Simulation summary

We ran r2SCAN+rVV10 on the reaction phenol → OPh* + H* (by O-H scission) on bare ruthenium(0001) (1.01 nm² of surface per supercell) and found that its d$_{TS}$(O–H) of the bond cleaved in the reaction is 1.30 Å, its lower bound on the magnitude of the imaginary vibrational frequency at the transition state is 1358 cm-1 and its zero-point vibrational energy (ZPVE) correction to the transition-state energy vs separated reactants is -0.26 eV.
When a surface Si atom (bonded to H and 3 O; 1.3 Å below the adsorbate-free surface's top heavy atom) beside reacted SiHCl3 (split into Cl3Si (on O) and H (on Si)) on dried amorphous SiO2, with strained, exposed Si and 1.4 free OH per nm² (coverage 0.69 per nm²) is calculated with HSE06 ΔSCF on r2SCAN+rVV10 geometries (remark: its lab check passed, but had no case like this; one small patch, and a learned potential made the glass; the surface is metastable, as it has a lower form; other products may be lower), the Si 2p3/2 BE (vs. E$_{vac}$ of the adsorbate-free surface, one-point calibration to experiment) is 108.36 eV and the binding energy offset of the silicon 2p3/2 photoemission peak from the substrate's own peak is -0.49 eV.
We ran DFT-LDA on polar orthorhombic (Pca21) HfO2 with Gd on 6.25% of the cation sites and compensating vacancies on 1.56% of the O sites ((111) film at 0% biaxial strain, one quasi-random Hf30Gd2O63 cell, single domain, axis 1 the long one and 3 along the polarization as counted from fluorite) (remark: not checked against measurements) and found that its second-order elastic constant C44 is 89 GPa, its second-order elastic constant C55 is 88 GPa and its second-order elastic constant C66 is 126 GPa.
When the reaction Si-N + H2 → Si-H + H-N of one molecule with one Si-N bond in Si$_{52}$N$_{56}$H$_{16}$ supercell representing Si-rich amorphous SiN:H with 13 at% H (mean of representative bonds, n = 3) is calculated with r2SCAN on r2SCAN+rVV10 geometries (remark: the same calculation in r2SCAN+rVV10 missed its lab check on reaction energies; the glass is a bond-switching model; at some sites the attacked bond doesn't fully break), the reaction energy relative to the gas-phase molecule and the pristine glass (negative = exothermic) is 1.21 eV.
We ran r2SCAN meta-GGA on GaN (P63mc) with Ge on 2.78% of the Ga sites (1.2×10²¹ cm⁻³) (periodic array of neutral dopants, at the undoped r2SCAN lattice, no spin-orbit coupling) (remark: not checked against measurements) and found that its doping-induced valence band edge shift (aligned at the host cores) is -0.045 eV, its fraction of spectral weight preserved at the valence band edge is 96 %, its proportion of the VBM wavefunction residing on Ge is 0.2 %, its ΔE$_{CBM}$ (doped minus undoped, host cores aligned) is -0.114 eV, its unfolded spectral weight of the conduction band minimum is 99 % and its percentage contribution of germanium to the conduction band minimum (CBM) is 2.3 %.
When a vacuum-separated HfO$_2$ (010) slab containing 6 cation planes and constructed from the non-centrosymmetric orthorhombic structure (space group Pca2_1) (bulk P along [001], HF surface density of 2 per 26 Å² on each of the two faces) is calculated with r2SCAN+rVV10 (remark: not checked against measurements), the polar displacement in the middle of the film as a fraction of the bulk value, along the bulk displacement direction is 101 %, the magnitude of the in-plane cation–anion polar displacement at the film center is 0.290 Å and the magnitude of the cation off-centring relative to the anions, perpendicular to the surface, at the centre of the film is 0.000 Å.
When a free-standing (101) film of 8 cation layers cut from tetragonal (P42/nmc) Hf0.5Zr0.5O2 (indexed on a 3.6 × 3.6 × 5.2 Å cell, Hf and Zr in alternate planes, with 4 H2O taken up on each face per 45 Å² cell) is calculated with r2SCAN+rVV10 (remark: not checked against measurements), the relative change in interlayer spacing from the bulk value for cation layers 1 and 2 (layer 1 at the surface, mean of the two faces) is 1.1 %, the relative change in interlayer spacing from the bulk value for cation layers 2 and 3 (layer 1 at the surface, mean of the two faces) is 0.3 %, the relative change in interlayer spacing from the bulk value for cation layers 3 and 4 (layer 1 at the surface, mean of the two faces) is 0.1 % and the relative change in interlayer spacing from the bulk value for cation layers 4 and 5 (layer 1 at the surface, mean of the two faces) is 0.1 %.
When the coherent twin interface on the (111) plane in cubic platinum (No. 225) (3% out-of-plane tensile strain, with work against the resulting constant stress counted in the energy) is calculated with RPBE on r2SCAN geometries (remark: not checked against measurements), the fault energy per unit area is 95.6 mJ/m².
When the reaction OH* + CF3COOH → O2CCF3* + H2O (surface group's replacement) on hydroxylated rutile SnO2(110), with 4.7 terminal OH and 4.7 bridging OH per nm² (1.29 nm² cell) is calculated with transition-state theory on HSE06-D3(BJ)//r2SCAN+rVV10 (remark: not checked against measurements; sensitive to the slab's thickness), the log10 k (s⁻¹) for barrier crossing from the adsorbed state, 300 °C is 3.4 and the log10 k (s⁻¹) for barrier crossing from the adsorbed state, 400 °C is 4.7.
When the gas-phase reaction Co(MeCp)(cod) + NH3 → Co(NH2)(cod) + MeCpH (cod: 1,5-cyclooctadiene) is calculated with PBE0-D3(BJ), the imaginary frequency of the transition state (absolute value) is 578 cm-1, the breaking N-H bond length in the transition state is 1.628 Å, the breaking Co-C bond length in the transition state is 3.401 Å, the R$_{TS}$(C-H) for bond formation is 1.213 Å and the R$_{TS}$(Co-N) for bond formation is 1.880 Å.
We ran r2SCAN+rVV10 on an adsorbed tungsten cluster of 2 atoms on clean InP(110) (putative ground state, reactive adsorption included) (remark: an atom lies within the surface; it reacts with the surface, and a lower structure may well be missing) and found that its minimum W–W distance within the cluster is 3.00 Å, its closest contact with a surface P atom is 2.28 Å, its Q$_{Bader}$ of the cluster is 1.46 e, its net spin magnetisation of the cluster by Hirshfeld partitioning is 0.0 μB and its adhesion energy from a single-point free-cluster reference at the supported geometry (positive if bound) is 9.52 eV.
We ran scalar-relativistic r2SCAN on the isolated neutral S–Cd diatomic system (lowest electronic state found, positive when Cd carries the partial positive charge) and found that its permanent dipole moment (PDM) at R = 0.6 Å is 1.33 D, its permanent dipole moment (PDM) at R = 0.7 Å is -2.43 D, its permanent dipole moment (PDM) at R = 0.8 Å is -0.45 D, its permanent dipole moment (PDM) at R = 0.9 Å is 0.40 D, its permanent dipole moment (PDM) at R = 1 Å is 0.91 D and its permanent dipole moment (PDM) at R = 1.1 Å is 1.31 D.
When the Si$_{Zr}$ defect in m-zirconium oxide (overall spin moment 1 μB when the defect charge is +1, 0 μB when it is 0, metastable arrangement when it is 0) is calculated with HSE06 hybrid DFT (remark: it has rearranged away from the named sites), the ΔQ in the one-dimensional configuration coordinate diagram (+1/0) is 2.91 amu^½ Å and the maximum atomic displacement between charge states +1 and 0 is 0.22 Å.
When the In$_{Al}$ defect in α-aluminium oxide (No. 167) (orientationally averaged, 1×10²⁰ cm⁻³ defects in the -2 charge state, In displaced from the lattice site on relaxation, without phonon–carrier scattering) is calculated with r2SCAN + T-matrix and Boltzmann transport (remark: this method missed its lab check on dopants that give free carriers; the defect's scattering is probably a little low; may not be converged in the phonon mesh), the lattice thermal conductivity (T = 300 K, boundary mean free path Λ$_b$ = 20 nm) is 9.83 W/(m·K), the lattice thermal conductivity (T = 300 K, boundary mean free path Λ$_b$ = 100 nm) is 14.6 W/(m·K) and the lattice thermal conductivity (T = 300 K, boundary mean free path Λ$_b$ = 1000 nm) is 20.5 W/(m·K).
We ran r2SCAN meta-GGA on Pca2_1 ZrO$_2$:(Gd,Si) with 12.5% Gd and 6.25% Si on the cation sublattice and 3.12% charge-compensating V_O on the O sublattice (cell and ions relaxed to zero stress, single Zr$_{26}$Gd$_4$Si$_2$O$_{62}$ SQS cell, single-domain state, 1 along the long axis, 3 along P measured from the fluorite phase) (remark: not checked against measurements; the polar phase is strongly distorted) and found that its 31 component of the piezoelectric strain tensor d is 0.4 pm/V, its 32 component of the piezoelectric strain tensor d is -2.1 pm/V, its 15 component of the piezoelectric strain tensor d is 1.6 pm/V and its 24 component of the piezoelectric strain tensor d is 13.5 pm/V.
We ran B2GP-PLYP-D3(BJ)//ωB97X-D3(BJ) on the gas-phase ion-pair formation e⁻ + GaCl3(PMe3) → GaCl2(PMe3)⁺ + Cl⁻ + e⁻ (remark: not checked against measurements) and found that its 0 K thermochemical limit for the reaction is 6.92 eV.